DFT results

Compound	Case	Method	Remark	Relative enthalpy ΔH at 298 K (isolated reactants taken as zero) [kJ/mol]
product complex of the gas-phase protolysis Pt(acac)2 + HCl → Pt(acac)Cl + Hacac	singlet; Hacac: acetylacetone (enol), acac: acetylacetonate	PW6B95-D3(BJ)//ωB97X-D3(BJ)	not checked against measurements	-50.3
the reactant complex of the gas-phase protolysis Ir(CH2CHCH2)(CO)3 + HCOOH → Ir(HCOO)(CO)3 + CH3CHCH2	singlet	PW6B95-D3(BJ)//ωB97X-D3(BJ)	not checked against measurements	-22.0
intermediate complex in the gas-phase oxidative addition reaction of Ru(CH2CHCHCH2)(CO)2 with SiH2Cl2 yielding RuH(CH2CHCHCH2)(SiHCl2)(CO)2	singlet, with both the old and the new bonds	PBE0-D3(BJ)//ωB97X-D3(BJ)	not checked against measurements	-136.4
reactant complex of the gas-phase reaction HfCp2Cl2 + Si(O)(OSiH3)2 → Hf(OSiCl(OSiH3)2)Cp2Cl	singlet; second reactant: a molecular model of a silanone, which is an Si=O; surface modeled: silica	ωB97M-V//ωB97X-D3(BJ)	not checked against measurements	-80.8
reactant complex (RC) of the protolysis MoO2Br2(g) + N2H4(g) → MoO2(NH2NH)Br(g) + HBr(g)	singlet	ωB97M-V//ωB97X-D3(BJ)	not checked against measurements	-80.5
reactant complex of the gas-phase reaction MoO2Br2 + SiH(OSiH3)3 → MoO2(Si(OSiH3)3)Br + HBr	singlet; second reactant: a molecular model of a hydride; surface modeled: silica	ωB97M-V//ωB97X-D3(BJ)	not checked against measurements	-32.4
intermediate of the gas-phase protolysis Pt(MeCp)(CH3)3 + HCOOH → Pt(HCOO)(MeCp)(CH3)2 + CH4	singlet, whose only reacting bonds are the old Pt-C and the new H-C	ωB97M-V//ωB97X-D3(BJ)	not checked against measurements	136.3
the reactant complex of the gas-phase abstraction Ru(EtCp)(dmpd) + OH → Ru(CH3C(CH2)CHC(CH2)CH2)(EtCp) + H2O	doublet; dmpd: 2,4-dimethylpentadienyl	PW6B95-D3(BJ)//ωB97X-D3(BJ)	not checked against measurements	-98.4
the product complex of the gas-phase ligand exchange Co(CH2CHCH2)(CO)3 + Zn(C2H5)2 → Co(C2H5)(CO)3 + Zn(CH2CHCH2)(C2H5)	singlet	r²SCAN-D4//ωB97X-D3(BJ) (ωB97X-V for some structures)	not checked against measurements	20.4
product complex of the gas-phase ligand exchange SiH2Cl2 + Al(N(CH3)2)3 → SiH2ClN(CH3)2 + Al(N(CH3)2)2Cl	singlet	PW6B95-D3(BJ)//ωB97X-D3(BJ)	not checked against measurements	-185.1
the reactant complex of the gas-phase abstraction Ru(PhEt)(chd) + OH → Ru(cyclo[C(CHCH3)CHCHCHCHCH])(chd) + H2O	doublet; PhEt: ethylbenzene, chd: 1,3-cyclohexadiene	r²SCAN-D4//ωB97X-D3(BJ)	not checked against measurements	-147.0
complex between the products RhCl(CO)2 and CH3CHCH2 of the gas-phase Rh(CH2CHCH2)(CO)2 + HCl protolysis	singlet	PBE0-D3(BJ)//ωB97X-D3(BJ)	not checked against measurements	-88.6
reactant complex (RC) of the protolysis BCl3(g) + CH3OH(g) → BCl2OCH3(g) + HCl(g)	singlet	ωB97M-V//ωB97X-D3(BJ)	not checked against measurements	-52.8
reactant complex (RC) of the protolysis CuI(g) + HCOOH(g) → Cu(HCOO)(g) + HI(g)	singlet	ωB97M-V//ωB97X-D3(BJ)	not checked against measurements	-108.7
product complex for the gas-phase ligand-exchange reaction ZrCl4 + Al(C2H5)3 → Zr(C2H5)Cl3 + Al(C2H5)2Cl	singlet	PBE0-D3(BJ)//ωB97X-D3(BJ)	not checked against measurements	-91.0
intermediate of the gas-phase ligand exchange Rh(cod)Cp + AlH3 → RhH(cod) + AlH2Cp	singlet, with both the old and the new bonds; cod: 1,5-cyclooctadiene	r²SCAN-D4//ωB97X-D3(BJ)	not checked against measurements	-69.5
pre-abstraction complex for Ga(CH3)3 + Cl → Ga(CH2)(CH3)2 + HCl (gas phase)	doublet	PBE0-D3(BJ)//ωB97X-D3(BJ)	not checked against measurements	-173.7
ligand-exchange intermediate for Al(C2H5)3(g) + AlH3(g) → AlH(C2H5)2(g) + AlH2(C2H5)(g)	singlet, with both the old and the new bonds	ωB97M-V//ωB97X-D3(BJ)	not checked against measurements	-117.8
reactant complex of the gas-phase reaction HfCp2Cl2 + Si(O)(OSiH3)2 → Hf(OSi(OSiH3)2(cyclo[CHCHCHCHCH]))CpCl2	singlet; second reactant: a molecular model of a silanone, which is an Si=O; surface modeled: silica	PW6B95-D3(BJ)//ωB97X-D3(BJ)	not checked against measurements	-81.8
the reactant complex of the gas-phase protolysis Rh(acac)3 + CH3OH → Rh(CH3O)(acac)2 + Hacac	singlet; Hacac: acetylacetone (enol), acac: acetylacetonate	ωB97M-V//ωB97X-D3(BJ)	not checked against measurements	-37.8
pre-reactive complex of WO2Cl2 and BH3 in their gas-phase addition to form WH(O)(BH2O)Cl2	singlet	r²SCAN-D4//ωB97X-D3(BJ)	not checked against measurements	-44.8
product complex for the gas-phase ligand-exchange reaction Si(CH3)4 + BH3 → SiH(CH3)3 + BH2CH3	singlet	PW6B95-D3(BJ)//ωB97X-D3(BJ)	not checked against measurements	-47.6
product complex for the gas-phase ligand-exchange reaction Al(CH3)2Cl + BH3 → AlH(CH3)Cl + BH2CH3	singlet	PBE0-D3(BJ)//ωB97X-D3(BJ)	not checked against measurements	-158.9
reactant complex of the gas-phase protolysis Al(CH3CH(CH3)O)(CH3)2 + HCl → Al(CH3)2Cl + CH3CH(CH3)OH	singlet	PW6B95-D3(BJ)//ωB97X-D3(BJ)	not checked against measurements	-31.0
the reactant complex of the gas-phase abstraction HfI4 + SiH3 → HfI3 + SiH3I	doublet	ωB97M-V//ωB97X-D3(BJ)	not checked against measurements; strong spin-orbit coupling is left out	-34.2
ligand-exchange intermediate for HfI4(g) + Al(CH3)3(g) → Hf(CH3)I3(g) + Al(CH3)2I(g)	singlet, with both the old and the new bonds	PBE0-D3(BJ)//ωB97X-D3(BJ)	not checked against measurements	-70.3
ligand-exchange intermediate for NbBr5(g) + AlCl3(g) → NbBr4Cl(g) + AlBrCl2(g)	singlet, with both the old and the new bonds	ωB97M-V//ωB97X-D3(BJ)	not checked against measurements	-95.1
the reactant complex of the gas-phase ligand exchange ZrCl4 + Al(CH3)3 → Zr(CH3)Cl3 + Al(CH3)2Cl	singlet	PW6B95-D3(BJ)//ωB97X-D3(BJ)	not checked against measurements	-79.5
reactant adduct in the vapor-phase ligand-exchange step AlCl3 + SiH2I2 → AlCl2I + SiH2ClI	singlet	r²SCAN-D4//ωB97X-D3(BJ)	not checked against measurements	-42.3
reactant adduct in the vapor-phase ligand-exchange step Ir(CH2CHCH2)(CO)3 + Al(CH3)3 → Ir(CH3)(CO)3 + Al(CH2CHCH2)(CH3)2	singlet	ωB97M-V//ωB97X-D3(BJ)	not checked against measurements	-50.2
an intermediate of the gas-phase oxidative addition RhCl3 + H2 → RhH2Cl3	singlet, with both the old and the new bonds	r²SCAN-D4//ωB97X-D3(BJ)	not checked against measurements; a ground state's spin is unsure	-33.4
product complex for the gas-phase ligand-exchange reaction Nb(CH3)3Cl2 + Al(CH3)3 → Nb(CH3)4Cl + Al(CH3)2Cl	singlet	PBE0-D3(BJ)//ωB97X-D3(BJ)	not checked against measurements	-67.1